{"formula": "gas-phase dissociative ionization e⁻ + PdCp(OH) → Pd(OH) + Cp⁺ + 2 e⁻", "xc": "PBE0-D3(BJ)//ωB97X-D3(BJ)", "remark": "not checked against measurements; a ground state's spin is unsure", "0 K thermochemical threshold energy [eV]": 10.51}
{"formula": "electron-attachment-induced fragmentation of vapor-phase SnF2Br2 into SnFBr2⁻ and neutral F", "xc": "CCSD(T)//ωB97X-D3(BJ)", "remark": "not checked against measurements", "0 K thermochemical threshold energy [eV]": 0.58}
{"formula": "polar dissociation of an isolated TiF4(C2H4) molecule to TiF4⁻ and C2H4⁺ by electron impact", "xc": "ωB97M-V//ωB97X-D3(BJ)", "remark": "not checked against measurements", "0 K thermochemical threshold energy [eV]": 8.62}
{"formula": "gas-phase dissociative electron attachment e⁻ + SeMe(vinyl) → Se(vinyl)⁻ + CH3", "xc": "PBE0-D3(BJ)//ωB97X-D3(BJ)", "remark": "not checked against measurements", "0 K thermochemical threshold energy [eV]": 0.57}